Simulation summary

cubic SeZn, Zn-site In paired with Se-site Cl, charge state 0, Cs symmetry by RPBE at r²SCAN's lattice (remark: the structure may be metastable in r2SCAN) → average distance between the defect Cl and its 2 neighbouring Zn atoms in a supercell of 64 lattice sites sampled at a single k-point 2.386 angstrom